{"formula": "rhombohedral Cs₂GeCl₃I₃", "sg": "R3m", "xc": "PET-OMAD-S (machine-learned potential)", "atomic volume [Å3/atom]": 36.4}
{"formula": "tetragonal SiGeO₄", "sg": "I4₁md", "case": "uniaxial [001] strain of +1%", "xc": "DFT-r2SCAN", "atomic volume [Å3/atom]": 8.6}
{"formula": "tetragonal MnPt₅Ni₆", "sg": "P4/mmm", "case": "biaxially strained by -2% in the (001) plane", "xc": "PET-OMat-S (machine-learned potential)", "atomic volume [Å3/atom]": 13.0}
{"formula": "rhombohedral Ba₂CdB₆O₁₂", "sg": "R3̄", "xc": "DFT-PBE", "atomic volume [Å3/atom]": 12.8}